| crystal | system | theory | remark | impurity segregation energy from substitutional solution in bulk molybdenum, energetically most favourable site (negative if bound) [eV] |
|---|---|---|---|---|
| Re-doped Σ5 (001) twist grain boundary in bcc Mo | one segregated atom for every 0.99 nm² of boundary | DFT (r2SCAN) | this method missed its lab check | -0.41 |